Task: estimate the r²SCAN+rVV10 result for intermetallic Nb4Li3 [No. 191].
Answer: calculated VBM–CBM gap 0.0 eV

Task: estimate the PBEsol result for the strontium mercury silicide SrHgSi [No. 194] (uniaxial strain ∥ [0001]: +2.4%).
Answer: calculated VBM–CBM gap 0.0 eV